Computed values

polar o-phase (Pca21) Hf$_{0.5}$Zr$_{0.5}$O$_2$ (011) film with 8 layers of metal ions and vacuum on both sides, polarization along c, alternating Hf and Zr planes, 3 O replaced by NH per 37 Å² cell on each surface by r2SCAN+rVV10 (remark: not checked against measurements; it may have no barrier to the lower form; only metastable) => ⟨d$_{bond}$⟩ in cation layer 1 from the P+ face 2.150 Å, ⟨d$_{bond}$⟩ in cation layer 2 from the P+ face 2.164 Å, ⟨d$_{bond}$⟩ in cation layer 3 from the P+ face 2.163 Å, ⟨d$_{bond}$⟩ in cation layer 4 from the P+ face 2.124 Å, ⟨d$_{bond}$⟩ in cation layer 5 from the P+ face 2.125 Å, ⟨d$_{bond}$⟩ in cation layer 6 from the P+ face 2.135 Å
unsupported (111) nanosheet of 5 cation layers taken from the cubic P$\bar{4}$3m polymorph of HfO$_2$, H$_2$O coverage of 2 per 44 Å² on each side by r2SCAN+rVV10 (remark: not checked against measurements; the film left that phase as it relaxed, and what it became depends on the search; sensitive to the arrangement of H) => mean bond length in cation plane 1 from the higher-E$_{vac}$ surface 2.113 Å, mean bond length in cation plane 2 from the higher-E$_{vac}$ surface 2.115 Å, mean bond length in cation plane 3 from the higher-E$_{vac}$ surface 2.113 Å, mean bond length in cation plane 4 from the higher-E$_{vac}$ surface 2.108 Å, mean bond length in cation plane 5 from the higher-E$_{vac}$ surface 2.105 Å
a free-standing (110) film of 12 cation layers cut from cubic (Fm-3m) ZrO2, bare, held to its symmetry by r2SCAN+rVV10 (remark: not checked against measurements; keeps its phase only while its symmetry is held) => mean metal–ligand bond distance ⟨d⟩ in metal layer 1 numbered from the surface and averaged over the two faces 2.117 Å, mean metal–ligand bond distance ⟨d⟩ in metal layer 2 numbered from the surface and averaged over the two faces 2.192 Å, mean metal–ligand bond distance ⟨d⟩ in metal layer 3 numbered from the surface and averaged over the two faces 2.195 Å, mean metal–ligand bond distance ⟨d⟩ in metal layer 4 numbered from the surface and averaged over the two faces 2.200 Å, mean metal–ligand bond distance ⟨d⟩ in metal layer 5 numbered from the surface and averaged over the two faces 2.199 Å, mean metal–ligand bond distance ⟨d⟩ in metal layer 6 numbered from the surface and averaged over the two faces 2.200 Å